{"compound": "bare Pnma-NiSi(010) (shortest cell edge along b)", "system": "C atom (in C6H18N3Si; bonded to 3 H and N; one of 6 alike) of reacted SiH(NMe2)3 (split into C6H18N3Si (on Si) and H (on Ni)), at a coverage of 0.89/nm²", "method": "r2SCAN+rVV10", "remark": "the thin slab distorts; the surface is metastable, as it has a lower form; other products may be lower", "smallest bond length d(C–H) [Å]": 1.09, "C-H bond length (max) [Å]": 1.10, "interatomic distance between bonded C and N atoms [Å]": 1.48, "Δz above the uppermost heavy atom of the adsorbate-free surface [Å]": 2.9}
{"compound": "gaseous NiCl2⁻", "system": "anion of: nickel dichloride", "method": "ωB97M-V//ωB97X-D3(BJ)", "lowest-energy spin multiplicity": 2}
{"compound": "reaction Rh(C2H4)2(Cp)* → Rh(cyclo[CCHCHCHCH])(C2H4)2* + H* on Rh(111) precovered with 3.8 NH per nm²", "system": "surface cell area 1.57 nm²", "method": "rev-vdW-DF2", "remark": "this method missed its lab check on clean surfaces' barriers; any barrier to entering the layer is left out", "ETS − E(gas-phase reactant) [eV]": -0.32}
{"compound": "SiI4(ads) → SiI3(ads) + I(ads) on CoSi(100) with mixed Co/Si termination", "method": "r2SCAN+rVV10//rev-vdW-DF2", "remark": "not checked against measurements; an adsorbate has partly split; the slab's lower magnetic state isn't used", "reaction energy with each species adsorbed separately [eV]": -0.23}
{"compound": "Ni(111) with adsorbed SiH(CH3)3", "method": "rev-vdW-DF2", "change in zero-point energy upon adsorption [eV]": -0.03, "adsorbate net charge from Bader charge analysis [e]": -0.03, "adsorbate-induced work function change, one adsorbate per 0.85 nm² [eV]": -0.15, "wavenumber of the stiffest harmonic adsorbate mode [1/cm]": 3015}
{"compound": "amorphous Si36N22C28H54 (SiCN:H, [H] = 39 at.%)", "system": "one Ne atom, at the bottleneck of one simulation cell, centered 1.96 Å from the nearest atom of the unperturbed glass, shortest guest–host contact Ne···H 2.19 Å", "method": "r2SCAN+rVV10", "remark": "not checked against measurements; the glass is a bond-switching model", "energy barrier for permeation from the gas phase to the highest saddle point on the most favourable path through the glass [eV]": 0.11, "diffusion barrier (highest point on the lowest-barrier path through the glass, relative to the lowest-energy site) [eV]": 0.24, "ZPE-corrected minus uncorrected permeation barrier [eV]": 0.02}
{"compound": "reaction Ni(Cp)* → Ni* + (Cp)* on Al/Ni-terminated NiAl(110) precovered with 12.8 Al per nm²", "system": "surface cell area 0.94 nm²", "method": "rev-vdW-DF2", "remark": "this method missed its lab check on clean surfaces' barriers; the barrier may be too high, as the path starts above the reactants' lowest state; the saddle is mainly another motion than the bond's breaking", "intrinsic activation energy of the surface step, from the adsorbed reactant [eV]": 0.99}
{"compound": "gas-phase reaction Ru(EtCp)2 → Ru(EtCp) + EtCp", "method": "a collision-limit estimate on ωB97M(2)//PBE0-D3(BJ)", "remark": "not checked against measurements; far from the other functionals", "log10 k∞ (s⁻¹), upper bound, 200 °C": -47.0, "log10 k∞ (s⁻¹), upper bound, 300 °C": -34.9, "log10 k∞ (s⁻¹), upper bound, 400 °C": -26.4}
{"compound": "clean (110) surface of molybdenum", "system": "surface Mo atom (bonded to 10 Mo, and to O of the adsorbate; 0.1 Å above the adsorbate-free surface's top heavy atom) beside intact adsorbed SiMe3(OEt), at a coverage of 0.89/nm²", "method": "r2SCAN ΔSCF on r2SCAN+rVV10 geometries", "remark": "its lab check passed, but had no case like this", "Mo 3d5/2 binding energy (referenced to the Fermi level, calibrated to one measured line) [eV]": 227.85, "Mo 3d5/2 CLS relative to the substrate component [eV]": -0.04, "initial-state contribution to the Mo 3d5/2 core-level shift relative to the substrate peak [eV]": 0.12, "Mo 3d5/2 XPS shift due to final-state effects, measured from the substrate's own peak [eV]": -0.16}
{"compound": "the Al-terminated θ-CuAl2(110) / 4 atomic planes of bcc W(110) / Al-terminated θ-CuAl2(110) junction", "system": "listed from the bottom up, matched at 4:11:4 surface cells, strained by up to 3%, each crystal's close-packed rows turned from the last one's by 14° then 14°", "method": "RPBE", "remark": "the same calculation in r2SCAN missed its lab check; an idealized interface; a lower structure may exist", "adhesion energy Wad between the W film and the top CuAl2 [J m⁻²]": 2.96}
{"compound": "diamond (carbon)", "system": "O_C, q = -2", "method": "PBEsol", "remark": "from a small supercell, whose images affect the defect strongly", "d_O–C (2 nearest C) [Å]": 1.37, "O–C bond-stretching stiffness for each of the 2 C atoms closest to O [eV/Å²]": 20.2, "interatomic distance r(O–C) to the 3rd through 4th closest C atoms [Å]": 2.10, "O–C stretching force constant for the 3rd to 4th nearest C atoms [eV/Å²]": 9.7}
{"compound": "Ca2MgPd2", "space_group": "Immm", "method": "r2SCAN+SOC", "remark": "not checked against measurements", "aa component of the squared intraband plasma frequency, (ħω_p,aa)² [eV²]": 29.8, "(ħω_p,b)² [eV²]": 27.2, "cc component of the squared intraband plasma frequency, (ħω_p,cc)² [eV²]": 21.1}
{"compound": "ZrO2:Gd,Ge (antipolar Pbca, Gd = 12.5% of cations, Ge = 6.25% of cations, compensating V_O = 3.12% of O sites)", "system": "relaxed lattice parameters and positions (zero stress), one Zr26Gd4Ge2O62 SQS, no configurational averaging", "method": "LDA", "remark": "not checked against measurements; the polar phase is strongly distorted", "energy difference from the polar Pca2_1 phase, E − E(Pca2_1) [meV per formula unit]": 3.1}
{"compound": "gas-phase dissociative ionization e⁻ + AlMe(NH2)2 → Al(NH2)2 + CH3⁺ + 2 e⁻", "method": "B2GP-PLYP-D3(BJ)//ωB97X-D3(BJ)", "remark": "not checked against measurements", "thermochemical onset at 0 K [eV]": 13.33}
{"compound": "GaAs (gallium(III) arsenide)", "system": "Ga_As, q = +1, S = 3/2, approximately Td symmetry", "method": "HSE06", "remark": "the ground state is unsure", "sum of As atomic spin populations [electrons]": 1.08, "sum of Ga atomic spin populations [electrons]": 1.92}
{"compound": "cubic yttrium(III) oxide", "system": "V_O–Si_Y pair, minimum-energy configuration at every charge state", "method": "DD-r2SCAN", "remark": "not checked against measurements", "relaxation volume in charge state +1 with the Fermi level at the valence band maximum [Å³]": -9.2, "relaxation volume for q = +1, EF at the CBM [Å³]": -4.6, "min. slope of formation energy vs. (001) biaxial tensile strain across orientational variants of the defect, q = +1, EF = VBM [meV/%]": 43, "(dE_f/dε_∥)_max over orientations, (001) biaxial strain, tension positive, q = +1, EF = E_VBM [meV/%]": 114, "strain derivative of the defect formation energy for uniaxial stress along [110] (tensile strain positive), charge state +1, EF at the VBM, minimum over defect orientations [meV/%]": 4, "maximum strain derivative of the defect formation energy over orientations, uniaxial tension along [110], charge state +1, Fermi level at the VBM [meV/%]": 66}